Compound & Symmetry & Functional & Remark & Formation energy [eV per atom] \\
\hline
Hf$_3$Ti$_2$CN$_4$ & R3m & TPSS & doubtful: it includes the strain energy of another functional's geometry & -1.67 \\